| crystal | symmetry | case | theory | remark | result |
|---|---|---|---|---|---|
| a-SiCN:H (39 at.% H, Si$_{36}$N$_{22}$C$_{28}$H$_{54}$) | - | one CO2 molecule | r2SCAN+rVV10 | not checked against measurements; the glass is a bond-switching model; for the intact gas, which may also react with the glass | ΔE$_{sol}$ (free gas → lowest-energy site, negative if exothermic, median over 5 cells) -0.43 eV; solution energy E$_{sol}$ including ZPE at the lowest-energy site (vs. the free gas, negative = bound, median of 5 cells) -0.42 eV |
| amorphous phase of ZrO$_2$ | - | one H2O molecule, lowest-energy interstitial site of one cell, centre 1.54 Å from the nearest pristine host atom, shortest contact with the host H···O 1.49 Å, static configuration | r2SCAN+rVV10 | a learned potential made the glass; bonds of the glass change; for the intact gas, which may also react with the glass | highest harmonic frequency of the guest (host atoms fixed) 3230 cm-1; 2nd highest harmonic normal-mode frequency of the gas species with the glass network fixed 2530 cm-1; 3rd highest harmonic frequency of the guest (host atoms fixed) 1630 cm-1; 4th highest guest harmonic frequency in the frozen-host approximation 1120 cm-1; 5th highest guest harmonic frequency in the frozen-host approximation 870 cm-1; 6th highest guest harmonic frequency in the frozen-host approximation 740 cm-1 |
| Al$_3$Zr | I4/mmm, No. 139 | Zr$_\text{Al}$ center, Al site, Wyckoff position 4d, Al3Zr-type (D0_23) | r2SCAN + dilute-defect thermodynamics | not checked against measurements | effective E$_f$ of the defect in stoichiometric material at low T 2.03 eV |
| 4H-SiC | - | Mg$_\text{Si}$ center, ground-state structure at each charge state q | DD-r2SCAN | not checked against measurements | (-/2-) level relative to the valence band maximum 1.37 eV; pressure coefficient of the (-1/-2) transition level relative to the valence band maximum 2 meV/GPa; pressure coefficient of the energy separation from the (-1/-2) level up to the CBM 1 meV/GPa |